Simulation summary

Crystal  Space group  System  Functional  Result
Sr2OTe  P4/nmm  Bi substituting for Te, 1 out of 8  DFT-PBEsol  net μ_spin per cell 1 μB
In7PAs4Sb2  R3m  neutral antisite As on the In sublattice (site 3 of 7), 42 atoms per supercell  optB86b-vdW  net μ_spin per cell 0.038 μB; max. atomic spin moment ms 0.005 μB
InTeI  C2/m  neutral In vacancy, 36-atom cell  vdW-DF-cx  net μ_spin per cell 1 μB; max. atomic spin moment ms 0.434 μB
Ba5Bi2O2  C2/m  Sn substituting for Bi, 1 in 8  DFT-r2SCAN  net μ_spin per cell 1 μB; max. atomic spin moment ms 0.360 μB
AlLi5S4  P21/m  Ge substituting for Al, 1 out of 4  WC  net μ_spin per cell 1 μB; max. atomic spin moment ms 0.195 μB
Ba3NiO4  R-3c  Mn substituting for Ni, 1 in 4  DFT-r2SCAN  net μ_spin per cell 11 μB
YInO3 (yttrium indate)  P63cm  Li substituting for In, 1 out of 6  vdW-DF-cx  net μ_spin per cell 2 μB; max. atomic spin moment ms 0.578 μB
BaRhF6 (barium hexafluoridorhodate(IV))  R-3m  O substituting for F, dopant: O, 16.7%  DFT-HSE06  net μ_spin per cell 2 μB; max. atomic spin moment ms 0.883 μB